Simulation summary

With transition-state theory on ωB97M-V//r²SCAN+rVV10, we obtain for tricarbonyl(2,3-dimethylbutadiene)ruthenium adsorbed on hydroxylated monoclinic HfO2(-111), with 2.3 terminal OH and 2.3 bridging OH per nm² (1.31 nm² cell) (remark: not checked against measurements) an Ea(molecular desorption, 250 °C) in the Arrhenius rate law of 0.99 eV, a log10 of the molecular desorption rate constant in s⁻¹ at 150 °C of 7.0, a log10 of the molecular desorption rate constant in s⁻¹ at 250 °C of 9.3, a log10 of the molecular desorption rate constant in s⁻¹ at 350 °C of 10.9 and a log10 of the molecular desorption rate constant in s⁻¹ at 450 °C of 11.9.
Calculations on the reaction [CH3O3S]* + MoCl5 → Cl* + [CH3O3S]MoCl4* at a full inhibitor layer of methanesulfonic acid (bound by MeSO3H → CH3SO3* + ½ H2; 5.6 per nm²) on clean TiN(100) surface (surface cell area 1.78 nm², p = 10 Pa) with transition-state theory on rev-vdW-DF2//r²SCAN+rVV10 (remark: not checked against measurements; from a constrained structure, not a true saddle; the adsorbed precursor is ionized, so this holds only at about one per cell; with estimated vibrations) yield an Arrhenius activation energy at 400 °C, relative to the adsorbed state of 4.67 eV and a lg(k/s⁻¹) for the reaction starting from the adsorbed state, 400 °C of -24.2.